Computed values

layered hexagonal AlN doped with 16.7 cat% Sc, held flat, pinned to the wurtzite polymorph's (0001) surface mesh, biaxial in-plane strain of -1%, cation disorder from a single Al40Sc8N48 SQS by LDA (remark: not checked against measurements) → energy relative to the wz film 368.0 meV per formula unit
amorphous SiO2 with 4.1 OH per nm², surface O atom (bonded to Si, and to Hf of the adsorbate; 0.2 Å below the adsorbate-free surface's top heavy atom; one of 3 alike) beside the adsorbed product of the step O-H* + (O)2Hf(NEtMe)2* → (O)3Hf(NEtMe)* + HNEtMe (earlier: Hf(NEtMe)4 binds at O-H and loses NEtMe as HNEtMe, then the grafted group loses NEtMe as HNEtMe to another O-H), coverage 0.69 per nm² by HSE06 ΔSCF on r²SCAN+rVV10 geometries (remark: its lab check passed, but had no case like this; one small patch, and a learned potential made the glass; the surface is metastable, as it has a lower form; the product may have lower forms) → O 1s core-electron binding energy (CEBE) from the adsorbate-free substrate's vacuum level on a scale anchored to one measured line 536.96 eV, XPS chemical shift of O 1s from the substrate component -1.21 eV
the gas-phase reaction AlMe2(OEt) → AlMe2 + OEt by PBE0-D3(BJ) → Al-O bond distance to the departing ligand in the reactant complex 1.698 Å, total bond order to the leaving ligand (Wiberg-Mayer analysis) 0.81, compliance-based force constant of the bond that breaks 384 N/m, atoms-in-molecules (AIM) charge on the leaving ligand in the reactant -0.85 e, vertical bond dissociation energy, electronic energy only 482 kJ mol⁻¹
clean (0001) surface of ruthenium, reaction HfCp(NMe2)3 → C11H22HfN3* + H* (by C-H scission; HfCp(NMe2)3 = (cyclopentadienyl)tris(dimethylamido)hafnium) at a full inhibitor layer of trimethoxy(propyl)silane (bound by Si(nPr)(OMe)3 → SiC6H15O3* + ½ H2; 1.9 per nm²), less one molecule per cell,, in-plane cell area 1.57 nm² by r²SCAN+rVV10 → transition-state Bader charge of the reacting Ru atom 0.05 e, transition-state Bader charge of the reacting C atom -0.31 e, transition-state Bader charge of the reacting H atom -0.04 e
H-covered Si(110) with one adatom bound to each topmost Si, etch step (*Si)SiF3 + HF(g) + HF(g) → *SiH + HF(g) + SiF4(g) (HF breaking the last Si-Si back bond, with a second HF as the proton's relay; once the site has reacted with 2 HF), A_cell = 1.25 nm² by r²SCAN+rVV10 (remark: its k-points omit Γ, so the gap may be too wide; may include the relief of strain in an etched pit) → highest occupied orbital energy ε_HOMO of the slab relative to E_vac (post-step, any volatile product removed) -5.35 eV, lowest unoccupied orbital energy ε_LUMO of the slab relative to E_vac (post-step, any volatile product removed) -3.23 eV
a-InGaZnO (In:Ga:Zn = 1:1:2), H atom (neighbours Zn at 1.80 Å (which has 3 O), Zn at 1.83 Å (4 O); nearest O at 2.32 and 2.42 Å) with the most spin in its sphere at interstitial H (charge 0; as H on metal; nearest metals Zn at 1.8 Å, Zn at 1.8 Å, Ga at 2.5 Å, Zn at 2.9 Å and Zn at 3.0 Å) by LAK on r²SCAN geometries (remark: a learned potential made the glass; the structure isn't a minimum in HSE06; this form is never the stable one in HSE06) → one-third of the trace of the ¹H hyperfine tensor 755 MHz, A_min(¹H) (hyperfine principal value of smallest magnitude) 753 MHz, principal ¹H hyperfine coupling constant of intermediate magnitude 754 MHz, largest-magnitude eigenvalue of the ¹H hyperfine matrix 758 MHz
fcc Cu/fcc Ir (001) interface, stacking from bottom to top, 10:9 coincidence cell, strain ≤ 1%, close-packed rows rotated by 18° from one crystal to the next by r²SCAN (remark: an idealized interface) → areal Bader charge density of the bottom Cu 2.2 e/nm², electrons lost per unit area by the upper Ir (Bader analysis, negative if gained) -2.2 e/nm²
aluminum arsenide, C_i center by r²SCAN (remark: the spin is unsure; a lower state may be missing) → C local moment for q = -1 (PAW sphere) 0.07 Bohr magnetons
bare Rh(111), surface Rh atom (bonded to 9 Rh, and to Cl and Hf of the adsorbate; 0.1 Å above the adsorbate-free surface's top heavy atom; one of 2 alike) beside intact adsorbed HfCl4, coverage 1.01 per nm² by r²SCAN ΔSCF on r²SCAN+rVV10 geometries (remark: its lab check passed, but had no case like this) → binding energy Eb of the rhodium 3d5/2 level with respect to the Fermi energy after calibration to one experimental line 306.95 eV, XPS chemical shift of Rh 3d5/2 from the substrate component -0.27 eV, Rh 3d5/2 BE shift from the substrate line (initial-state part only) -0.37 eV, screening component of the substrate-referenced rhodium 3d5/2 binding-energy shift 0.10 eV
polar orthorhombic (Pca21) HfO2 with Sr on 6.25% of the cation sites and compensating vacancies on 3.12% of the O sites, (001) film at +2% biaxial strain, one quasi-random Hf30Sr2O62 cell by r²SCAN+rVV10 → effective coordination number of Sr 6.2, average bond length lav of Sr 2.466 Å, effective coordination number of Hf 6.4, average bond length lav of Hf 2.134 Å, effective coordination number of O 3.2, average bond length lav of O 2.138 Å
the aqueous conversion of [Ni(C2H4NO2)(H2O)4]⁺ (octahedral, triplet, ligand bound by 1 O on N and 1 carbonyl O, protonated at amide N) to [Ni(C2H4NO2)(H2O)3]⁺ (square pyramidal, triplet, ligand bound by 1 O on N and 1 carbonyl O, protonated at amide N), balanced by liquid water; ligand, in any protonation state: acetohydroxamate by PBE0-D3(BJ)/SMD//B3LYP-D4 with no outer waters (remark: not checked against measurements; a structure keeps a stray imaginary mode) → standard free energy change ΔG° at 25 °C 16.0 kJ mol⁻¹
layer of SiO2 on top of Si3N4, N atom (bonded to 3 Si at 1.70 to 1.71 Å; 3.3 Å from the defect's centre; 5.6 Å into the amorphous Si3N4 from the interface) at a Si dangling bond (backed by three N) (charge -1; 6.9 Å into the amorphous Si3N4 from the interface) in a stack by HSE06 ΔSCF (remark: atoms' shifts narrowly missed their lab check; one small model of the interface) → ΔBE (N 1s, same atom, with defect minus without) -0.64 eV
the aqueous cleavage of the Ti-N bond of Ti(OH)3-NHTi(OH)3 (a cluster model of the oxidised surface of a nitride of Ti) by H2PO4⁻, 3 further explicit waters, etchant at 1 mol/L, a path on which the metal first binds the new group by r²SCAN-D4/SMD//B3LYP-D4 (remark: this method missed its lab check; includes the metal's uptake of water; the metal may hold too few waters; forms with a further bridge, which can be much lower, were left out) → G(reactant complex) − G(separated reactants) at 25 °C -16.2 kJ mol⁻¹, ΔG of TS1 for Ti-O bond formation at 25 °C with respect to the separate reactants -15.4 kJ mol⁻¹, Gibbs free energy change from the separated reactants to the bond-intact intermediate bearing a new non-water ligand on the metal center at 25 °C -59.9 kJ mol⁻¹, G(TS2) − G(separated reactants) for the Ti–N bond-breaking step at 25 °C -37.8 kJ mol⁻¹, product-complex free energy at 25 °C, referenced to the free reactants -97.0 kJ mol⁻¹
gaseous ZrCl3(C2H4), name: trichloro(ethylene)zirconium by ωB97M-V//ωB97X-D3(BJ) (remark: not checked against measurements) → adiabatic electron affinity 2.53 eV
F_O in a-InGaZnO4 (cooling rate 3 K/ps), O site with Zn–O = 1.99 Å and In–O = 2.03, 2.05 Å before defect formation, EF = E_CBM, chemical potentials from ½F2 and ½O2 by HSE06 (remark: a learned potential made the glass; not checked against measurements; one site in one model; the ion has left its site, so it's more like an interstitial near a neutral vacancy) → formation energy in charge state -1 0.25 eV
free-standing (010) slab of polar orthorhombic (Pca21) HfO2 with 8 cation layers, polar axis along c, 2 H2O adsorbed on each surface per 26 Å² cell by r²SCAN+rVV10 (remark: not checked against measurements) → effective coordination number (ECN) in cation layer 1 from the surface, top and bottom averaged 6.8, effective coordination number (ECN) in cation layer 2 from the surface, top and bottom averaged 6.8, effective coordination number (ECN) in cation layer 3 from the surface, top and bottom averaged 6.8, effective coordination number (ECN) in cation layer 4 from the surface, top and bottom averaged 6.8